Simulation summary

DFT-r2SCAN gives heavily doped SiGe (F-43m) with 3.12% substitution of Si by N ([N] = 7.3×10²⁰ cm⁻³) (ordered alloy, periodic dopants in charge state q = 0, undoped lattice parameters from r2SCAN, w/o SOC) (remark: not checked against measurements) a ΔEV on doping (host-core aligned) of -0.054 eV, a retained spectral weight at the valence band maximum (VBM) of 94 %, a N contribution to the valence band maximum of 1.9 %, a CBM energy of the doped crystal relative to the pristine CBM, after alignment at the host cores of 0.036 eV, a retained spectral weight at the conduction band minimum (CBM) of 63 % and a nitrogen character of the conduction band edge of 2.8 %.
LAK on r2SCAN geometries predicts that ZnO (P63mc) with F on 1.39% of the O sites (5.9×10²⁰ cm⁻³) (periodic array of neutral dopants, at the undoped r2SCAN lattice, no spin-orbit coupling) (remark: not checked against measurements) has a ΔEV on doping (host-core aligned) of -0.017 eV, a retained spectral weight at the valence band maximum (VBM) of 97 %, a F contribution to the valence band maximum of 0.0 %, a CBM energy of the doped crystal relative to the pristine CBM, after alignment at the host cores of -0.043 eV, a retained spectral weight at the conduction band minimum (CBM) of 99 % and a fluorine character of the conduction band edge of 0.4 %.
DFT-r2SCAN predicts that heavily doped InP (F-43m) with 3.12% substitution of P by Ge ([Ge] = 6.1×10²⁰ cm⁻³) (periodically repeated neutral impurity, at the pure host's r2SCAN+rVV10 lattice constants, SOC not included) (remark: not checked against measurements) has a ΔEV on doping (host-core aligned) of 0.172 eV, a retained spectral weight at the valence band maximum (VBM) of 85 %, a Ge contribution to the valence band maximum of 9.7 %, a CBM energy of the doped crystal relative to the pristine CBM, after alignment at the host cores of 0.066 eV, a retained spectral weight at the conduction band minimum (CBM) of 98 % and a germanium character of the conduction band edge of 1.0 %.
TASK on r2SCAN+rVV10 geometries gives Ta-doped 2H-MoS₂ (P63/mmc) with 4.17% of Mo sites substituted (7.7×10²⁰ cm⁻³) (neutral dopants periodically arranged in the layered bulk, cell fixed to the undoped r2SCAN+rVV10 one, spin-orbit interaction omitted) (remark: not checked against measurements) a ΔEV on doping (host-core aligned) of 0.082 eV, a retained spectral weight at the valence band maximum (VBM) of 95 %, a Ta contribution to the valence band maximum of 2.4 %, a CBM energy of the doped crystal relative to the pristine CBM, after alignment at the host cores of 0.028 eV, a retained spectral weight at the conduction band minimum (CBM) of 95 % and a tantalum character of the conduction band edge of 0.3 %.
LAK on r2SCAN geometries predicts that P-doped 3C-SiC (F-43m) with 6.25% of the C sites substituted (3.0×10²¹ cm⁻³) (neutral dopants in a periodic supercell, undoped r2SCAN lattice parameters, without SOC) (remark: not checked against measurements) has a ΔEV on doping (host-core aligned) of 0.011 eV, a retained spectral weight at the valence band maximum (VBM) of 94 %, a P contribution to the valence band maximum of 9.5 %, a CBM energy of the doped crystal relative to the pristine CBM, after alignment at the host cores of -0.288 eV, a retained spectral weight at the conduction band minimum (CBM) of 99 % and a phosphorus character of the conduction band edge of 5.5 %.
DFT-r2SCAN gives ZnO in the P63mc structure containing 8.8×10²⁰ titanium impurities per cubic centimeter on 2.08% of the zinc lattice positions (neutral dopants in a periodic supercell, undoped r2SCAN lattice parameters, without SOC) (remark: not checked against measurements) a ΔEV on doping (host-core aligned) of -0.016 eV, a retained spectral weight at the valence band maximum (VBM) of 85 %, a Ti contribution to the valence band maximum of 0.1 %, a CBM energy of the doped crystal relative to the pristine CBM, after alignment at the host cores of -0.023 eV, a retained spectral weight at the conduction band minimum (CBM) of 99 % and a titanium character of the conduction band edge of 0.6 %.
HSE06 on r2SCAN geometries predicts that Si3Ge (P-4m2) with Te on 12.5% of the Ge sites (1.5×10²¹ cm⁻³) (ordered alloy, periodic array of neutral dopants, at the undoped r2SCAN lattice, no spin-orbit coupling) (remark: not checked against measurements) has a ΔEV on doping (host-core aligned) of -0.167 eV, a retained spectral weight at the valence band maximum (VBM) of 96 %, a Te contribution to the valence band maximum of 5.2 %, a CBM energy of the doped crystal relative to the pristine CBM, after alignment at the host cores of -0.666 eV, a retained spectral weight at the conduction band minimum (CBM) of 78 % and a tellurium character of the conduction band edge of 12 %.
TASK on r2SCAN geometries gives ZnO (hexagonal, P63mc) with 2.78% Se occupancy on the O site (1.2×10²¹ cm⁻³) (neutral dopants in a periodic supercell, undoped r2SCAN lattice parameters, without SOC) (remark: not checked against measurements) a ΔEV on doping (host-core aligned) of 0.218 eV, a retained spectral weight at the valence band maximum (VBM) of 54 %, a Se contribution to the valence band maximum of 17 %, a CBM energy of the doped crystal relative to the pristine CBM, after alignment at the host cores of 0.084 eV, a retained spectral weight at the conduction band minimum (CBM) of 97 % and a selenium character of the conduction band edge of 1.3 %.
TASK on r2SCAN geometries gives heavily doped SiGe (F-43m) with 0.926% substitution of Ge by C ([C] = 2.2×10²⁰ cm⁻³) (ordered alloy, periodic dopants in charge state q = 0, undoped lattice parameters from r2SCAN, w/o SOC) (remark: not checked against measurements) a ΔEV on doping (host-core aligned) of -0.007 eV, a retained spectral weight at the valence band maximum (VBM) of 98 %, a C contribution to the valence band maximum of 0.4 %, a CBM energy of the doped crystal relative to the pristine CBM, after alignment at the host cores of -0.012 eV, a retained spectral weight at the conduction band minimum (CBM) of 97 % and a carbon character of the conduction band edge of 0.3 %.
DFT-r2SCAN predicts that InGaZnO4 (R3m) with Ca on 11.1% of the Zn sites (1.4×10²¹ cm⁻³) (crystal with Ga and Zn in separate layers, periodic array of neutral dopants, at the undoped r2SCAN lattice, no spin-orbit coupling) (remark: not checked against measurements) has a ΔEV on doping (host-core aligned) of -0.081 eV, a retained spectral weight at the valence band maximum (VBM) of 89 %, a Ca contribution to the valence band maximum of 0.7 %, a CBM energy of the doped crystal relative to the pristine CBM, after alignment at the host cores of 0.075 eV, a retained spectral weight at the conduction band minimum (CBM) of 97 % and a calcium character of the conduction band edge of 0.4 %.
LAK on r2SCAN geometries gives Ge-doped 3C-SiC (F-43m) with 3.12% of the Si sites substituted (1.5×10²¹ cm⁻³) (neutral dopants in a periodic supercell, undoped r2SCAN lattice parameters, without SOC) (remark: not checked against measurements) a ΔEV on doping (host-core aligned) of 0.012 eV, a retained spectral weight at the valence band maximum (VBM) of 99 %, a Ge contribution to the valence band maximum of 1.4 %, a CBM energy of the doped crystal relative to the pristine CBM, after alignment at the host cores of 0.020 eV, a retained spectral weight at the conduction band minimum (CBM) of 99 % and a germanium character of the conduction band edge of 2.5 %.
DFT-r2SCAN gives 0.463 at.% Bi-substituted Si (Fd-3m, impurity density 2.3×10²⁰ cm⁻³) (neutral dopants in a periodic supercell, undoped r2SCAN lattice parameters, without SOC) (remark: not checked against measurements) a ΔEV on doping (host-core aligned) of -0.010 eV, a retained spectral weight at the valence band maximum (VBM) of 100 %, a Bi contribution to the valence band maximum of 0.8 %, a CBM energy of the doped crystal relative to the pristine CBM, after alignment at the host cores of -0.030 eV, a retained spectral weight at the conduction band minimum (CBM) of 97 % and a bismuth character of the conduction band edge of 2.1 %.
TASK on r2SCAN geometries predicts that P42/mnm SnO₂ with [As_Sn] = 1.7×10²¹ cm⁻³ (6.25% of Sn sites) (neutral dopants in a periodic supercell, undoped r2SCAN lattice parameters, without SOC) (remark: not checked against measurements) has a ΔEV on doping (host-core aligned) of 0.024 eV, a retained spectral weight at the valence band maximum (VBM) of 99 %, an As contribution to the valence band maximum of 0.0 %, a CBM energy of the doped crystal relative to the pristine CBM, after alignment at the host cores of -0.585 eV, a retained spectral weight at the conduction band minimum (CBM) of 84 % and an arsenic character of the conduction band edge of 11 %.
TASK on r2SCAN geometries gives InGaZnO4 (R3m) with Sb on 11.1% of the In sites (1.4×10²¹ cm⁻³) (crystal with Ga and Zn in separate layers, periodic array of neutral dopants, at the undoped r2SCAN lattice, no spin-orbit coupling) (remark: not checked against measurements) a ΔEV on doping (host-core aligned) of -0.002 eV, a retained spectral weight at the valence band maximum (VBM) of 100 % and a Sb contribution to the valence band maximum of 0.0 %.
HSE06 on r2SCAN geometries predicts that 4H-SiC (P63mc) doped with tellurium to 1.0×10²¹ cm⁻³ (2.08% of the silicon sites) (neutral dopant in a periodic supercell, hexagonal site with 4 C neighbors, undoped r2SCAN lattice parameters, 3m site symmetry, without SOC) (remark: not checked against measurements; another form is close in energy, and other methods may prefer it) has a ΔEV on doping (host-core aligned) of -0.041 eV, a retained spectral weight at the valence band maximum (VBM) of 98 % and a Te contribution to the valence band maximum of 0.7 %.
LAK on r2SCAN geometries gives P-4m2 Si₃Ge doped with 1.5×10²¹ cm⁻³ As (12.5% of the Ge sites) (ordered alloy, periodic dopants in charge state q = 0, undoped lattice parameters from r2SCAN, w/o SOC) (remark: not checked against measurements) a ΔEV on doping (host-core aligned) of -0.111 eV, a retained spectral weight at the valence band maximum (VBM) of 98 %, an As contribution to the valence band maximum of 2.6 %, a CBM energy of the doped crystal relative to the pristine CBM, after alignment at the host cores of -0.218 eV, a retained spectral weight at the conduction band minimum (CBM) of 90 % and an arsenic character of the conduction band edge of 10 %.
LAK on r2SCAN+rVV10 geometries gives V-doped 2H-MoSe₂ (P63/mmc) with 2% of Mo sites substituted (3.2×10²⁰ cm⁻³) (neutral dopants periodically arranged in the layered bulk, cell fixed to the undoped r2SCAN+rVV10 one, spin-orbit interaction omitted) (remark: not checked against measurements) a ΔEV on doping (host-core aligned) of 0.050 eV, a retained spectral weight at the valence band maximum (VBM) of 95 %, a V contribution to the valence band maximum of 4.3 %, a CBM energy of the doped crystal relative to the pristine CBM, after alignment at the host cores of 0.020 eV, a retained spectral weight at the conduction band minimum (CBM) of 99 % and a vanadium character of the conduction band edge of 0.7 %.
TASK on r2SCAN geometries predicts that R3m InGaZnO₄ with 25% of the Ga atoms replaced by Y (3.1×10²¹ cm⁻³) (Ga/Zn layer-ordered crystal, periodic neutral dopants, pristine r2SCAN cell, no SOC) (remark: not checked against measurements) has a ΔEV on doping (host-core aligned) of 0.012 eV, a retained spectral weight at the valence band maximum (VBM) of 94 %, an Y contribution to the valence band maximum of 0.6 %, a CBM energy of the doped crystal relative to the pristine CBM, after alignment at the host cores of 0.212 eV, a retained spectral weight at the conduction band minimum (CBM) of 89 % and an yttrium character of the conduction band edge of 2.6 %.
HSE06 on r2SCAN geometries gives heavily doped GaAs (F-43m) with 3.12% substitution of Ga by Ge ([Ge] = 6.9×10²⁰ cm⁻³) (neutral dopants in a periodic supercell, undoped r2SCAN lattice parameters, without SOC) (remark: not checked against measurements) a ΔEV on doping (host-core aligned) of -0.039 eV, a retained spectral weight at the valence band maximum (VBM) of 100 %, a Ge contribution to the valence band maximum of 0.6 %, a CBM energy of the doped crystal relative to the pristine CBM, after alignment at the host cores of -0.266 eV, a retained spectral weight at the conduction band minimum (CBM) of 60 % and a germanium character of the conduction band edge of 12 %.
TASK on r2SCAN geometries predicts that GaN (hexagonal, P63mc) with 6.25% Si occupancy on the Ga site (2.7×10²¹ cm⁻³) (neutral dopants in a periodic supercell, undoped r2SCAN lattice parameters, without SOC) (remark: not checked against measurements) has a ΔEV on doping (host-core aligned) of -0.079 eV, a retained spectral weight at the valence band maximum (VBM) of 83 %, a Si contribution to the valence band maximum of 0.2 %, a CBM energy of the doped crystal relative to the pristine CBM, after alignment at the host cores of -0.207 eV, a retained spectral weight at the conduction band minimum (CBM) of 97 % and a silicon character of the conduction band edge of 2.6 %.
TASK on r2SCAN geometries predicts that 1.56 at.% B-substituted Ge (Fd-3m, impurity density 6.8×10²⁰ cm⁻³) (neutral dopants arranged periodically, fixed undoped r2SCAN cell, without spin-orbit interaction, Ec evaluated at L) (remark: not checked against measurements) has a ΔEV on doping (host-core aligned) of 0.058 eV, a retained spectral weight at the valence band maximum (VBM) of 99 %, a B contribution to the valence band maximum of 1.2 %, a CBM energy of the doped crystal relative to the pristine CBM, after alignment at the host cores of 0.020 eV, a retained spectral weight at the conduction band minimum (CBM) of 98 % and a boron character of the conduction band edge of 0.6 %.
LAK on r2SCAN geometries predicts that R3m InGaZnO₄ with Sn substituted for 4% of the Ga atoms (4.9×10²⁰ cm⁻³) (Ga/Zn layer-ordered crystal, periodic neutral dopants, pristine r2SCAN cell, no SOC) (remark: not checked against measurements) has a ΔEV on doping (host-core aligned) of -0.012 eV, a retained spectral weight at the valence band maximum (VBM) of 98 %, a Sn contribution to the valence band maximum of 0.0 %, a CBM energy of the doped crystal relative to the pristine CBM, after alignment at the host cores of -0.074 eV, a retained spectral weight at the conduction band minimum (CBM) of 98 % and a tin character of the conduction band edge of 2.5 %.
TASK on r2SCAN geometries gives R3m InGaZnO₄ with 11.1% of the In atoms replaced by Lu (1.4×10²¹ cm⁻³) (Ga/Zn layer-ordered crystal, periodic neutral dopants, pristine r2SCAN cell, no SOC) (remark: not checked against measurements) a ΔEV on doping (host-core aligned) of -0.007 eV, a retained spectral weight at the valence band maximum (VBM) of 99 %, a Lu contribution to the valence band maximum of 0.1 %, a CBM energy of the doped crystal relative to the pristine CBM, after alignment at the host cores of 0.124 eV, a retained spectral weight at the conduction band minimum (CBM) of 98 % and a lutetium character of the conduction band edge of 1.1 %.
DFT-r2SCAN gives Si₃Ge (P-4m2) doped with tin to 2.5×10²⁰ cm⁻³ (0.694% of the silicon sites) (ordered alloy, periodic array of neutral dopants, site beside 2 Si and 2 Ge, at the undoped r2SCAN lattice, site symmetry mm2, no spin-orbit coupling) (remark: not checked against measurements; another form is close in energy, and other methods may prefer it) a ΔEV on doping (host-core aligned) of 0.012 eV, a retained spectral weight at the valence band maximum (VBM) of 99 %, a Sn contribution to the valence band maximum of 1.4 %, a CBM energy of the doped crystal relative to the pristine CBM, after alignment at the host cores of 0.000 eV, a retained spectral weight at the conduction band minimum (CBM) of 100 % and a tin character of the conduction band edge of 0.6 %.
DFT-r2SCAN gives β-Ga2O3 (C2/m) with Al on 2.5% of the Ga sites (9.5×10²⁰ cm⁻³) (periodic array of neutral dopants, site beside 6 O, at the undoped r2SCAN lattice, site symmetry m, no spin-orbit coupling) (remark: not checked against measurements; another form is close in energy, and other methods may prefer it) a ΔEV on doping (host-core aligned) of 0.011 eV, a retained spectral weight at the valence band maximum (VBM) of 99 %, an Al contribution to the valence band maximum of 0.0 %, a CBM energy of the doped crystal relative to the pristine CBM, after alignment at the host cores of 0.026 eV, a retained spectral weight at the conduction band minimum (CBM) of 100 % and an aluminum character of the conduction band edge of 0.6 %.
LAK on r2SCAN geometries gives Si₃Ge (P-4m2) doped with carbon to 3.8×10²⁰ cm⁻³ (3.12% of the germanium sites) (ordered alloy, periodic dopants in charge state q = 0, undoped lattice parameters from r2SCAN, w/o SOC) (remark: not checked against measurements) a ΔEV on doping (host-core aligned) of -0.005 eV, a retained spectral weight at the valence band maximum (VBM) of 98 %, a C contribution to the valence band maximum of 0.5 %, a CBM energy of the doped crystal relative to the pristine CBM, after alignment at the host cores of -0.026 eV, a retained spectral weight at the conduction band minimum (CBM) of 88 % and a carbon character of the conduction band edge of 3.9 %.
LAK on r2SCAN geometries predicts that InP (F-43m) with 6.25% of the P atoms replaced by S (1.2×10²¹ cm⁻³) (periodically repeated neutral impurity, at the pure host's r2SCAN+rVV10 lattice constants, SOC not included) (remark: not checked against measurements) has a ΔEV on doping (host-core aligned) of -0.119 eV, a retained spectral weight at the valence band maximum (VBM) of 96 %, a S contribution to the valence band maximum of 2.2 %, a CBM energy of the doped crystal relative to the pristine CBM, after alignment at the host cores of -0.209 eV, a retained spectral weight at the conduction band minimum (CBM) of 95 % and a sulfur character of the conduction band edge of 3.6 %.
HSE06 on r2SCAN geometries predicts that R3m InGaZnO₄ with 11.1% of the Ga atoms replaced by Ge (1.4×10²¹ cm⁻³) (Ga/Zn layer-ordered crystal, periodic neutral dopants, pristine r2SCAN cell, no SOC) (remark: not checked against measurements) has a ΔEV on doping (host-core aligned) of -0.064 eV, a retained spectral weight at the valence band maximum (VBM) of 97 %, a Ge contribution to the valence band maximum of 0.1 %, a CBM energy of the doped crystal relative to the pristine CBM, after alignment at the host cores of -0.275 eV, a retained spectral weight at the conduction band minimum (CBM) of 99 % and a germanium character of the conduction band edge of 3.7 %.
TASK on r2SCAN geometries predicts that heavily doped GaAs (F-43m) with 3.7% substitution of Ga by Si ([Si] = 8.1×10²⁰ cm⁻³) (neutral dopants in a periodic supercell, undoped r2SCAN lattice parameters, without SOC) (remark: not checked against measurements) has a ΔEV on doping (host-core aligned) of -0.062 eV, a retained spectral weight at the valence band maximum (VBM) of 98 %, a Si contribution to the valence band maximum of 0.3 %, a CBM energy of the doped crystal relative to the pristine CBM, after alignment at the host cores of -0.164 eV, a retained spectral weight at the conduction band minimum (CBM) of 82 % and a silicon character of the conduction band edge of 7.1 %.
LAK on r2SCAN geometries predicts that ZnO (hexagonal, P63mc) with 6.25% S occupancy on the O site (2.6×10²¹ cm⁻³) (neutral dopants in a periodic supercell, undoped r2SCAN lattice parameters, without SOC) (remark: not checked against measurements) has a ΔEV on doping (host-core aligned) of 0.299 eV, a retained spectral weight at the valence band maximum (VBM) of 57 %, a S contribution to the valence band maximum of 20 %, a CBM energy of the doped crystal relative to the pristine CBM, after alignment at the host cores of 0.207 eV, a retained spectral weight at the conduction band minimum (CBM) of 94 % and a sulfur character of the conduction band edge of 2.4 %.
TASK on r2SCAN geometries predicts that Si₃Ge (P-4m2) doped with indium to 1.9×10²⁰ cm⁻³ (1.56% of the germanium sites) (ordered alloy, periodic dopants in charge state q = 0, undoped lattice parameters from r2SCAN, w/o SOC) (remark: not checked against measurements) has a ΔEV on doping (host-core aligned) of 0.080 eV, a retained spectral weight at the valence band maximum (VBM) of 84 %, an In contribution to the valence band maximum of 3.8 %, a CBM energy of the doped crystal relative to the pristine CBM, after alignment at the host cores of 0.017 eV, a retained spectral weight at the conduction band minimum (CBM) of 99 % and an indium character of the conduction band edge of 0.5 %.
DFT-r2SCAN gives β-Ga2O3 (C2/m) with H on 1.11% of the O sites (6.3×10²⁰ cm⁻³) (periodic array of neutral dopants, site beside 3 Ga (1 of them tetrahedral), at the undoped r2SCAN lattice, site symmetry m, no spin-orbit coupling) (remark: not checked against measurements; another form is close in energy, and other methods may prefer it) a ΔEV on doping (host-core aligned) of -0.018 eV, a retained spectral weight at the valence band maximum (VBM) of 95 %, a H contribution to the valence band maximum of 0.0 %, a CBM energy of the doped crystal relative to the pristine CBM, after alignment at the host cores of 0.063 eV, a retained spectral weight at the conduction band minimum (CBM) of 97 % and a hydrogen character of the conduction band edge of 0.8 %.